Simulation summary

* Σ5 (310)[001] symmetric tilt coincidence-site-lattice boundary in CsCl-type RhAl with Zr occupying the Al site, one impurity atom per 0.84 nm²: RPBE (remark: not checked against measurements) E_seg,min (from a substitutional site in bulk RhAl, negative if bound) -1.01 eV